DFT results

Q: What does PBEsol on HSE06 geometries give for Tc on In's site in bixbyite In2O3 (space group Ia-3) (charge +3, spin 1/2, on the In site with 6 O at a mean 2.19 Å, about C2 symmetry)?
A: The net spin magnetization summed over all In sites is 0.04 electrons, the net spin magnetization summed over all O sites is 0.28 electrons and the net spin magnetization summed over all Tc sites is 0.68 electrons.

Q: What does PBEsol on HSE06 geometries give for the Ni-In pair (Ni_i–In_Si) in elemental silicon (charge 0, spin 1/2, about Cs symmetry)?
A: The net spin magnetization summed over all In sites is 0.08 electrons, the net spin magnetization summed over all Ni sites is 0.15 electrons and the net spin magnetization summed over all Si sites is 0.76 electrons.